Calculated properties

r2SCAN run on Mg6ZnFe17O31N (P1) finished: shear modulus μ = 80 GPa
r2SCAN run on MnSi2 (P4/mmm) finished: spontaneous volume magnetostriction ω_s relative to the non-magnetic state = 0.28 %, magnetic deformation Σ_M = 0.43 %
r2SCAN run on tetragonal Cd2GeP4Sn (#82) finished: formation energy = -0.17 eV atom⁻¹
r2SCAN run on tetragonal Co3In2RhTi2 (#132) finished: formation energy = -0.39 eV atom⁻¹
r2SCAN run on monoclinic N5TaY2Zn2 (#6) finished: magnetization M = 0.00 μ_B/atom
r2SCAN+U run on tetragonal Be4CuO5 (#131) finished: theoretical density = 3.94 g cm⁻³, E_compound − E_competing phases = 23 meV/atom
r2SCAN run on HfAl4GeSb (Pmm2) finished: average volume per atom = 21.2 Å3/atom
r2SCAN+rVV10 run on triclinic BP5Si3 (#1) finished: magnetization M = 0.00 μ_B/atom
r2SCAN+U run on rhombohedral CoFeInO4 (#160) finished: magnetization M = 0.00 μ_B/atom
r2SCAN run on W4Tc (P42/mmc) finished: shear modulus μ = 144 GPa, E = 375 GPa
r2SCAN run on triclinic BF6Rh (#2) finished: theoretical density = 4.02 g cm⁻³, E_compound − E_competing phases = 30 meV/atom, cohesive energy (E_coh) = 4.49 eV atom⁻¹
r2SCAN run on orthorhombic AsFeNiSb (#31) finished: formation energy = -0.10 eV atom⁻¹